Computed values

PBEsol, quasi-harmonic to first order predicts that Au1 O6 Pd2 Zn1 in Cmmm, #65 has a mean linear CTE (300–1000 K, PBEsol) of 8.5 ×10⁻⁶ K⁻¹, a mean linear thermal expansivity at 300 K calculated with the PBEsol functional of 7.1 ×10⁻⁶ K⁻¹ and a GGA-PBEsol mean Grüneisen coefficient at 300 K of 1.39.